Computed values

At the DFT-r2SCAN level, an In atom (bonded to 6 O; 3.71 Å from the defect) at an O vacancy holding one H (charge +1; as H on metal; the missing O was bonded to 1 In and 2 Zn; nearest metals Zn at 1.5 Å, Zn at 1.6 Å, In at 2.5 Å, Ga at 2.9 Å and Zn at 3.4 Å) in low-density non-crystalline InGaZnO₄ (mass density 5.53 g/cm³) (remark: such values missed their lab check, which had only other elements; a learned potential made the glass; the sign means little, as η is near 1) shows a ¹¹⁵In C_Q of 152 MHz and an asymmetry parameter of the nuclear quadrupole interaction of 0.94.